Simulation summary

| Compound | Space group | Theory | Remark | Enthalpy of mixing ΔH<sub>mix</sub> from the I4/mmm end members MgZn<sub>4</sub>O<sub>5</sub> and CdZn<sub>4</sub>O<sub>5</sub> [meV atom⁻¹] |
|---|---|---|---|---|
| MgCdZn8O10 | Cmmm | DFT-PBEsol | doubtful: it relaxed to a cell whose proportions differ from the given one's by over 8% | 9.390 |